1. NaLiZrF6 (space group P312): PBEsol C33 36.65 GPa, C44 16.06 GPa, Poisson's ratio from the Hill-averaged bulk and shear moduli 0.276, polycrystalline P-wave velocity 4.037 km s⁻¹, transverse elastic wave velocity in the polycrystal 2.246 km s⁻¹, Debye temperature from elastic constants 312.5 K
2. tetragonal AuAl4Si (space group P4/mmm, no. 123): PBEsol C33 146.3 GPa, C44 51.25 GPa, Poisson's ratio from the Hill-averaged bulk and shear moduli 0.302, polycrystalline P-wave velocity 5.524 km s⁻¹, transverse elastic wave velocity in the polycrystal 2.942 km s⁻¹, Debye temperature from elastic constants 374.2 K
3. LuRuIn5 (space group P4/mmm): PBEsol C33 123.2 GPa, C44 43.39 GPa, Poisson's ratio from the Hill-averaged bulk and shear moduli 0.300, polycrystalline P-wave velocity 3.823 km s⁻¹, transverse elastic wave velocity in the polycrystal 2.043 km s⁻¹, Debye temperature from elastic constants 243.0 K
4. tetragonal BaMg2H6 (space group P4/mmm, no. 123): PBEsol C33 79.25 GPa, C44 15.69 GPa, Poisson's ratio from the Hill-averaged bulk and shear moduli 0.263, polycrystalline P-wave velocity 5.243 km s⁻¹, transverse elastic wave velocity in the polycrystal 2.972 km s⁻¹, Debye temperature from elastic constants 412.7 K